| compound | space group | functional | remark | alloy formation enthalpy from the P4/mmm parent compounds V4MoAl and V4WAl [meV per atom] |
|---|---|---|---|---|
| ordered V4Mo0.5W0.5Al | I4/mmm | optB86b-vdW | doubtful: it includes the strain energy of another functional's geometry | 0.846 |